Computed values

Within DFT-PBE, the (110) surface plane of zinc-blende ZnS (space group F4̄3m) (3.9 Å thick film) is found to have a surface energy γ of 0.31 J/m2. The (110) surface plane of MoFePt₂ (space group P4/mmm) (3.8 Å thick film) was studied in MACE-MPA-0 (machine-learned potential), where its surface energy γ equals 2.20 J/m2.